Computed values

## ordered Hf0.5Ti0.5As0.5P0.5 (space group No. 187)
DFT-LDA results
DOS near EF (about ±0.4 eV): 0.352 states/eV per atom

## BiSb3SeTe5, V(Te)^{0} center (site 2 of 5) in a sheet, 20-site supercell, all Δμ = 0 relative to the elemental phases
DFT (PBEsol) results
formation enthalpy: 1.74 eV

## HfPd5In4 (space group P4/mmm), (110) surface, 9.4 Å film
HSE06 hybrid DFT results
computed bandgap: 0.00 eV

## CaAgZn4 (space group F-43m), neutral Ca-on-Ag antisite, 24-atom cell
HSE12s+SOC results
DOS near EF (about ±0.4 eV): 0.307 states/eV per atom

## MnAl12 (space group Im-3), Tl substituting for Al, 8.33% Tl
r2SCAN meta-GGA results
DOS near EF (about ±0.4 eV): 0.296 states/eV per atom

## MnPt2Al4 (space group R-3m), (10-11) surface, 10.8 Å film
r2SCAN meta-GGA results
net magnetic moment μ: 0.52 μB per atom

## ReGe5N6O3 (space group No. 1), pair in the close arrangement
r2SCAN meta-GGA results
energy change ΔE on forming the pair from isolated defects: -1.166 eV

## KTlS (space group P21/m), (100) surface, 22.2 Å film
HSE06 hybrid DFT results
computed bandgap: 2.14 eV

## Na4LiI5 (space group Immm), (100) surface, 8.9 Å film
DFT (PBEsol) results
electron affinity (EA): 2.35 eV

## AlB2-type molybdenum diboride, Se(B) center, 12.5% Se-doped
DFT-LDA results
DOS near EF (about ±0.4 eV): 0.339 states/eV per atom

## Zr6FeGa2 (space group P-62m)
HSE06 hybrid DFT results
DOS near EF (about ±0.4 eV): 0.824 states/eV per atom

## Pd3Se4 (space group No. 12)
rVV10 results
cell volume per atom: 20.7 Å³ per atom